First-principles data

NbB2 [P6/mmm], Ca migration by the vacancy mechanism, on Nb's site, paired with a vacancy of Nb
functional: RPBE on r²SCAN geometries
remark: not checked against measurements
solute-vacancy binding energy (positive if they attract): 0.02 eV